First-principles data

Task: estimate the Boltzmann equation in r²SCAN result for monoclinic Ag2MgGeTe4 (space group Pc, monoclinic).
Answer: proportion of κL due to wave-like phonon tunnelling at 300 K (Boltzmann equation, r2SCAN) 12.44 %, ratio of κL in the most conductive direction to that in the least conductive at 300 K (Boltzmann transport, r²SCAN) 1.23, worst-direction phonon thermal conductivity kph at 300 K (Boltzmann transport, r2SCAN) 0.67 W/m-K, average relative linewidth ⟨Γ/ω⟩ at 300 K from the r2SCAN phonon Boltzmann equation 4.30 % and r2SCAN BTE lattice thermal conductivity at 300 K, averaged over x, y and z 0.76 W/m-K

Task: estimate the Boltzmann equation in r²SCAN result for monoclinic YFe3RhAs12 (space group P21/m, monoclinic).
Answer: proportion of κL due to wave-like phonon tunnelling at 300 K (Boltzmann equation, r2SCAN) 19.01 %, ratio of κL in the most conductive direction to that in the least conductive at 300 K (Boltzmann transport, r²SCAN) 1.14, worst-direction phonon thermal conductivity kph at 300 K (Boltzmann transport, r2SCAN) 1.72 W/m-K, average relative linewidth ⟨Γ/ω⟩ at 300 K from the r2SCAN phonon Boltzmann equation 1.60 % and Tr(κL)/3 (r2SCAN, T = 300 K) 1.86 W/m-K

Q: What does Boltzmann equation in r²SCAN give for monoclinic InAlO3 (space group C2/m, monoclinic)?
A: The proportion of κL due to wave-like phonon tunnelling at 300 K (Boltzmann equation, r2SCAN) is 1.08 %, the ratio of κL in the most conductive direction to that in the least conductive at 300 K (Boltzmann transport, r²SCAN) is 2.40, the r2SCAN phonon thermal conductivity κph in the direction of poorest heat conduction at 300 K is 13.9 W/m-K, the average relative linewidth ⟨Γ/ω⟩ at 300 K from the r2SCAN phonon Boltzmann equation is 1.03 % and the r2SCAN BTE lattice thermal conductivity at 300 K, averaged over x, y and z is 23.10 W/m-K.

Q: What does Boltzmann equation in r²SCAN give for triclinic Bi6TeO12 (space group P-1, triclinic)?
A: The proportion of κL due to wave-like phonon tunnelling at 300 K (Boltzmann equation, r2SCAN) is 27.92 %, the ratio of κL in the most conductive direction to that in the least conductive at 300 K (Boltzmann transport, r²SCAN) is 1.36, the worst-direction phonon thermal conductivity kph at 300 K (Boltzmann transport, r2SCAN) is 1.08 W/m-K, the average relative linewidth ⟨Γ/ω⟩ at 300 K from the r2SCAN phonon Boltzmann equation is 4.00 % and the r2SCAN BTE lattice thermal conductivity at 300 K, averaged over x, y and z is 1.26 W/m-K.

Q: What does Boltzmann equation in r²SCAN+rVV10 give for trigonal Si8BC8P (space group P3m1, trigonal)?
A: The proportion of κL due to wave-like phonon tunnelling at 300 K (Boltzmann equation, r2SCAN) is 0.75 % and the average relative linewidth ⟨Γ/ω⟩ at 300 K from the r2SCAN phonon Boltzmann equation is 0.14 %.

Task: estimate the Boltzmann equation in r²SCAN+rVV10 result for hexagonal ordered In0.25Ga0.75S (space group P63/mmc, hexagonal).
Answer: proportion of κL due to wave-like phonon tunnelling at 300 K (Boltzmann equation, r2SCAN) 1.00 %, lattice thermal conductivity anisotropy κ_max/κ_min at 300 K (dispersion-corrected r2SCAN) 8.9, lattice thermal conductivity along the least conductive direction at 300 K (dispersion-corrected r2SCAN) 1.65 W/m-K, r2SCAN+vdW average phonon linewidth-to-frequency ratio at 300 K 0.7 % and r2SCAN BTE lattice thermal conductivity at 300 K, averaged over x, y and z 10.34 W/m-K

Task: estimate the Boltzmann equation in r²SCAN result for rhombohedral K2TaSbO6 (space group R3, rhombohedral).
Answer: proportion of κL due to wave-like phonon tunnelling at 300 K (Boltzmann equation, r2SCAN) 4.27 %, ratio of κL in the most conductive direction to that in the least conductive at 300 K (Boltzmann transport, r²SCAN) 2.81, r2SCAN phonon thermal conductivity κph in the direction of poorest heat conduction at 300 K 2.10 W/m-K, average relative linewidth ⟨Γ/ω⟩ at 300 K from the r2SCAN phonon Boltzmann equation 2.03 % and r2SCAN BTE lattice thermal conductivity at 300 K, averaged over x, y and z 4.70 W/m-K

Q: What does Boltzmann equation in r²SCAN+rVV10 give for triclinic ordered Ge1.5Si0.5Te3 (space group P1, triclinic)?
A: The proportion of κL due to wave-like phonon tunnelling at 300 K (Boltzmann equation, r2SCAN) is 13.00 %, the ratio of κL in the most conductive direction to that in the least conductive at 300 K (Boltzmann transport, r²SCAN) is 2.22, the worst-direction phonon thermal conductivity kph at 300 K (Boltzmann transport, r2SCAN) is 0.38 W/m-K, the average relative linewidth ⟨Γ/ω⟩ at 300 K from the r2SCAN phonon Boltzmann equation is 1.80 % and the r2SCAN BTE lattice thermal conductivity at 300 K, averaged over x, y and z is 0.63 W/m-K.

Q: What does Boltzmann equation in r²SCAN give for orthorhombic ZrNiGe (space group Pnma, orthorhombic)?
A: The proportion of κL due to wave-like phonon tunnelling at 300 K (Boltzmann equation, r2SCAN) is 1.88 % and the average relative linewidth ⟨Γ/ω⟩ at 300 K from the r2SCAN phonon Boltzmann equation is 0.61 %.

Q: What does Boltzmann equation in r²SCAN+rVV10 give for rhombohedral ordered Mg0.5Zn0.5Te0.5Se0.5 (space group R3m, rhombohedral)?
A: The proportion of κL due to wave-like phonon tunnelling at 300 K (Boltzmann equation, r2SCAN) is 0.50 %, the ratio of κL in the most conductive direction to that in the least conductive at 300 K (Boltzmann transport, r²SCAN) is 1.37, the lattice thermal conductivity along the least conductive direction at 300 K (dispersion-corrected r2SCAN) is 11 W/m-K, the average relative linewidth ⟨Γ/ω⟩ at 300 K from the r2SCAN phonon Boltzmann equation is 0.87 % and the r2SCAN BTE lattice thermal conductivity at 300 K, averaged over x, y and z is 13.69 W/m-K.

Task: estimate the Boltzmann equation in r²SCAN result for Ge3SiO8 (space group P32).
Answer: proportion of κL due to wave-like phonon tunnelling at 300 K (Boltzmann equation, r2SCAN) 10.20 %, ratio of κL in the most conductive direction to that in the least conductive at 300 K (Boltzmann transport, r²SCAN) 2.27, r2SCAN phonon thermal conductivity κph in the direction of poorest heat conduction at 300 K 3.40 W/m-K, average relative linewidth ⟨Γ/ω⟩ at 300 K from the r2SCAN phonon Boltzmann equation 1.60 % and r2SCAN BTE lattice thermal conductivity at 300 K, averaged over x, y and z 4.80 W/m-K

Task: estimate the Boltzmann equation in r²SCAN result for monoclinic RhSnSbO6 (space group Pc, monoclinic).
Answer: proportion of κL due to wave-like phonon tunnelling at 300 K (Boltzmann equation, r2SCAN) 1.59 %, ratio of κL in the most conductive direction to that in the least conductive at 300 K (Boltzmann transport, r²SCAN) 1.18, r2SCAN phonon thermal conductivity κph in the direction of poorest heat conduction at 300 K 20.9 W/m-K, average relative linewidth ⟨Γ/ω⟩ at 300 K from the r2SCAN phonon Boltzmann equation 0.58 % and r2SCAN BTE lattice thermal conductivity at 300 K, averaged over x, y and z 23.32 W/m-K

Task: estimate the Boltzmann equation in r²SCAN result for cubic ordered Sr0.25Ca0.75O (space group Pm-3m, cubic).
Answer: proportion of κL due to wave-like phonon tunnelling at 300 K (Boltzmann equation, r2SCAN) 3.28 %, ratio of κL in the most conductive direction to that in the least conductive at 300 K (Boltzmann transport, r²SCAN) 1.00, worst-direction phonon thermal conductivity kph at 300 K (Boltzmann transport, r2SCAN) 10.97 W/m-K, mean fractional phonon linewidth ⟨Γ/ω⟩ at T = 300 K from r²SCAN 2.9 % and Tr(κL)/3 (r2SCAN, T = 300 K) 10.97 W/m-K

Q: What does Boltzmann equation in r²SCAN give for monoclinic Li4VO4F (space group Cc, monoclinic)?
A: The proportion of κL due to wave-like phonon tunnelling at 300 K (Boltzmann equation, r2SCAN) is 9.00 %, the ratio of κL in the most conductive direction to that in the least conductive at 300 K (Boltzmann transport, r²SCAN) is 1.28, the worst-direction phonon thermal conductivity kph at 300 K (Boltzmann transport, r2SCAN) is 5.22 W/m-K, the average relative linewidth ⟨Γ/ω⟩ at 300 K from the r2SCAN phonon Boltzmann equation is 2.30 % and the Tr(κL)/3 (r2SCAN, T = 300 K) is 6.18 W/m-K.

Task: estimate the Boltzmann equation in r²SCAN result for tetragonal Cu2MgSnSe4 (copper magnesium tin selenide) (space group I-4, tetragonal).
Answer: proportion of κL due to wave-like phonon tunnelling at 300 K (Boltzmann equation, r2SCAN) 2.06 %, ratio of κL in the most conductive direction to that in the least conductive at 300 K (Boltzmann transport, r²SCAN) 1.05, worst-direction phonon thermal conductivity kph at 300 K (Boltzmann transport, r2SCAN) 4.43 W/m-K, average relative linewidth ⟨Γ/ω⟩ at 300 K from the r2SCAN phonon Boltzmann equation 2.34 % and Tr(κL)/3 (r2SCAN, T = 300 K) 4.5 W/m-K

Q: What does Boltzmann equation in r²SCAN give for AcCdPO (space group R-3m)?
A: The proportion of κL due to wave-like phonon tunnelling at 300 K (Boltzmann equation, r2SCAN) is 2.00 %, the lattice thermal conductivity anisotropy κ_max/κ_min at 300 K (r2SCAN) is 1.6, the r2SCAN phonon thermal conductivity κph in the direction of poorest heat conduction at 300 K is 4.28 W/m-K, the mean fractional phonon linewidth ⟨Γ/ω⟩ at T = 300 K from r²SCAN is 1.9 % and the r2SCAN BTE lattice thermal conductivity at 300 K, averaged over x, y and z is 6.04 W/m-K.